Simulation summary

optB88-vdW gives the (110) surface plane of Ni3Pt2 in I4/mmm (7.6 Å thick) a density of states within about 0.2 eV of the Fermi level of 1.711 states/eV per atom, a spin polarisation near the Fermi level of -55.69 % and a largest spin moment on one atom of 0.689 μB.
HLE17 gives AuCsS2 in P4/mbm (remark: doubtful) a hole mass (harmonic mean over directions) of 1.700 m_e.
HSE06 gives a neutral Al-on-Mg antisite in a sheet of Al2Mg2S2Se3 (calculated in a cell of 36 atoms) (remark: doubtful) a work function of 2.8 eV.
r2SCAN predicts that the (101) surface plane of Ru5NbTa2Ti2 in P4/mmm (12.0 Å thick) has a density of states within about 0.2 eV of the Fermi level of 0.680 states/eV per atom.